DFT results

trinickel silicide (Ni3Si) in #221, one P atom captured by the Ni monovacancy, P coordinated by 11 Ni and 1 Si, one Si displaced from its site onto the Ni sublattice, vacancy formation energy included, P from PH3 with H2 as by-product, removed Ni referenced to elemental Ni / PBEsol on rescaled r2SCAN geometries (remark: not checked against measurements) / solution energy without ZPE correction 0.18 eV / solution energy including r2SCAN zero-point energy -0.01 eV
unfunctionalized (10-10) face of ZnO in the wurtzite structure, C atom (in C4H10N; bonded to 2 H, N and C; one of 2 alike) of the adsorbed product of the step SiH2(NEt2)2 → SiH2(NEt2)* + NEt2*, θ = 0.75 nm⁻² / r2SCAN ΔSCF on r2SCAN+rVV10 geometries (remark: its lab check passed, but had no case like this; the product may have lower forms) / C 1s core-level binding energy (CLBE, from the surface's pre-adsorption vacuum level, aligned to one measured peak) 290.19 eV
polar orthorhombic hafnium oxide in #29, Si-Si pair (Si_Hf–Si_Hf), charge state -2, C1 symmetry / RPBE at r2SCAN's lattice / average Si–O bond length (3 bonds) for the defect Si atom closer to its nearest O 1.669 Å / mean bond length d_Si–O over 3 bonds of the defect Si whose shortest bond to O is the longer of the two 1.674 Å
dinickel silicide (Ni2Si) in #62, one Ar atom captured by the Ni monovacancy, lowest-energy Ni site, Ar coordinated by 10 Ni and 6 Si / r2SCAN+rVV10 on rescaled r2SCAN geometries (remark: not checked against measurements; the whole cell distorts with the interstitial, so it may depend much on the cell's size; the small cell strains the interstitial, raising its energy; includes the vacancy's move to another kind of site) / binding energy of interstitial argon to the vacancy excluding ZPE (positive for attraction) 3.24 eV / trapping energy of interstitial argon at the vacancy (positive if trapping is favourable, including r2SCAN zero-point energy) 3.24 eV